Calculated properties

## Ca2NiMnO6 (P312), at 600 K
r²SCAN+U results
κ-weighted median phonon group velocity for transport along the most conductive direction: 5.8 km s⁻¹
τ_median of heat carriers along the axis of largest κ: 3.3 ps

## NaTmS₂ (R3̄m), for T = 600 K
r²SCAN results
κ-weighted median phonon group velocity for transport along the least conductive direction: 1.9 km s⁻¹
median τ of heat-carrying phonons along the direction of lowest κ: 13 ps

## AlGeSe₃ (P3̄1m), for T = 600 K
r²SCAN+rVV10 results
κ-weighted median phonon group velocity for transport along the least conductive direction: 1.7 km s⁻¹
median τ of heat-carrying phonons along the direction of lowest κ: 26 ps

## AgAuSe (P2₁), for T = 300 K
r²SCAN+rVV10 results
κ-weighted median phonon group velocity for transport along the most conductive direction: 0.91 km s⁻¹
τ_median of heat carriers along the axis of largest κ: 2.8 ps

## CoRhAsO₆ (P3̄1c), for T = 300 K
r²SCAN+U results
κ-weighted median phonon group velocity for transport along the least conductive direction: 2.3 km s⁻¹
median τ of heat-carrying phonons along the direction of lowest κ: 16 ps

## SrSbAsO6 (P312), at 300 K
r²SCAN results
κ-weighted median phonon group velocity for transport along the most conductive direction: 2.4 km s⁻¹
τ_median of heat carriers along the axis of largest κ: 12 ps

## RbPbIO₆ (P6₃22), for T = 300 K
r²SCAN results
κ-weighted median phonon group velocity for transport along the least conductive direction: 1.1 km s⁻¹
median τ of heat-carrying phonons along the direction of lowest κ: 15 ps

## omega-hafnium, for T = 600 K
r²SCAN results
κ-weighted median phonon group velocity for transport along the least conductive direction: 1.4 km s⁻¹
median τ of heat-carrying phonons along the direction of lowest κ: 5.7 ps

## CrTeS (P3m1), at 300 K
r²SCAN+rVV10 results
κ-weighted median phonon group velocity for transport along the least conductive direction: 1.2 km s⁻¹
median τ of heat-carrying phonons along the direction of lowest κ: 39 ps

## AgCuPO₄ (I4̄), for T = 300 K
r²SCAN results
κ-weighted median phonon group velocity for transport along the most conductive direction: 1.6 km s⁻¹
τ_median of heat carriers along the axis of largest κ: 4.2 ps

## BaSiTeO6 (P-31c), at 300 K
r²SCAN results
κ-weighted median phonon group velocity for transport along the most conductive direction: 2.2 km s⁻¹
τ_median of heat carriers along the axis of largest κ: 11 ps

## Ca₃InP₃ (Pnma), for T = 300 K
r²SCAN results
κ-weighted median phonon group velocity for transport along the most conductive direction: 2.0 km s⁻¹
τ_median of heat carriers along the axis of largest κ: 7.2 ps

## CaNiPt₃O₈ (R3̄m), for T = 600 K
r²SCAN+U results
κ-weighted median phonon group velocity for transport along the least conductive direction: 1.4 km s⁻¹
median τ of heat-carrying phonons along the direction of lowest κ: 19 ps

## MgSn(AsO4)2 (C2/m), at 300 K
r²SCAN results
κ-weighted median phonon group velocity for transport along the least conductive direction: 1.7 km s⁻¹
median τ of heat-carrying phonons along the direction of lowest κ: 9.1 ps

## BaRuIrO₆ (P312), for T = 600 K
r²SCAN results
κ-weighted median phonon group velocity for transport along the most conductive direction: 1.9 km s⁻¹
τ_median of heat carriers along the axis of largest κ: 3.1 ps

## InGeS₃ (C2/m), for T = 300 K
r²SCAN+rVV10 results
κ-weighted median phonon group velocity for transport along the least conductive direction: 1.5 km s⁻¹
median τ of heat-carrying phonons along the direction of lowest κ: 30 ps

## Ga3PSe3 (Pmn21), at 300 K
r²SCAN results
κ-weighted median phonon group velocity for transport along the least conductive direction: 1.6 km s⁻¹
median τ of heat-carrying phonons along the direction of lowest κ: 44 ps

## SiTeS (P2₁/c), for T = 600 K
r²SCAN+rVV10 results
κ-weighted median phonon group velocity for transport along the least conductive direction: 1.2 km s⁻¹
median τ of heat-carrying phonons along the direction of lowest κ: 7.8 ps

## barium metaniobate (C2/m), for T = 300 K
r²SCAN results
κ-weighted median phonon group velocity for transport along the least conductive direction: 1.6 km s⁻¹
median τ of heat-carrying phonons along the direction of lowest κ: 9.9 ps

## CdUO4 (Cmmm), at 300 K
r²SCAN results
κ-weighted median phonon group velocity for transport along the least conductive direction: 2.0 km s⁻¹
median τ of heat-carrying phonons along the direction of lowest κ: 12 ps

## CsEuSiS₄ (P2₁2₁2₁), for T = 300 K
r²SCAN+rVV10 results
κ-weighted median phonon group velocity for transport along the most conductive direction: 1.3 km s⁻¹
τ_median of heat carriers along the axis of largest κ: 10 ps

## Na3Y2ScSe6 (C2/m), at 600 K
r²SCAN+rVV10 results
κ-weighted median phonon group velocity for transport along the least conductive direction: 1.1 km s⁻¹
median τ of heat-carrying phonons along the direction of lowest κ: 4.5 ps

## GeSeS (P2₁/c), for T = 300 K
r²SCAN+rVV10 results
κ-weighted median phonon group velocity for transport along the most conductive direction: 1.4 km s⁻¹
τ_median of heat carriers along the axis of largest κ: 16 ps

## SrCu(SeO₃)₂ (C2/c), for T = 300 K
r²SCAN results
κ-weighted median phonon group velocity for transport along the least conductive direction: 1.3 km s⁻¹
median τ of heat-carrying phonons along the direction of lowest κ: 8.8 ps